Within PBEsol, Mo at the Ta position in rhombohedral Li2TaNbO6 (space group No. 146) (1 in 4) is found to have a lattice parameter along the a axis of 5.128 Å, a c-axis lattice parameter of 13.76 Å, an average bond length at the dopant site (6 nearest neighbors) of 1.955 Å and a relative change in volume per atom of -0.397 %.
Ga at the Zn position (site 2 of 3) in monoclinic Mg2Zn3O5 (space group No. 8) (1 in 9) was studied in PBE, where its lattice parameter along the a axis equals 10.84 Å, its length of lattice vector b equals 3.288 Å, its c-axis lattice parameter equals 8.015 Å, its average bond length at the dopant site (4 nearest neighbors) equals 1.913 Å and its relative change in volume per atom equals 0.885 %.
monoclinic In4Se3S (space group No. 12) was studied in PBE+D3(BJ), where its lattice parameter along the a axis equals 33.84 Å, its length of lattice vector b equals 3.984 Å, its c-axis lattice parameter equals 6.892 Å, its ρ_calc equals 5.312 g/cm^3, its mean nearest-neighbor separation equals 2.608 Å and its ∠(a, c) of the conventional cell equals 101.5 deg.
Within PBE, Pb at the Ti position in a sheet of TiCl3 (1 in 8) is found to have a lattice parameter along the a axis of 6.318 Å, a separation of the outermost nuclei along the surface normal of 2.933 Å, an average bond length at the dopant site (6 nearest neighbors) of 2.839 Å and a change in the in-plane area per atom of 6.071 %.